Simulation summary

## PtPdCs₄H₄ (Cmmm, no. 65)
HSE06 results
average volume per atom: 27 Å³/atom